According to DFT (PBEsol), Cd3CeLaPb3 in P-4m2 (under biaxial strain of +1.2% in the (100) plane) has a density of states within about 0.2 eV of the Fermi energy of 1.336 states/eV per atom, an energy difference ΔE with respect to the unstrained lattice of 1.998 meV per atom and an average in-plane stress (tensile positive) of 1.009 GPa. At the DFT (PBEsol) level, NNi3 in P6322 (-3% strain along [11-20], no Poisson relaxation) shows a density of states within about 0.2 eV of the Fermi energy of 0.568 states/eV per atom, an energy difference ΔE with respect to the unstrained lattice of 9.490 meV per atom and a uniaxial normal stress (compression negative) of -10.96 GPa. According to DFT (PBEsol), InTi2 in Cmcm has a density of states within about 0.2 eV of the Fermi energy of 1.034 states/eV per atom. According to DFT (PBEsol), TaW8 in I4/mmm has a density of states within about 0.2 eV of the Fermi energy of 0.412 states/eV per atom.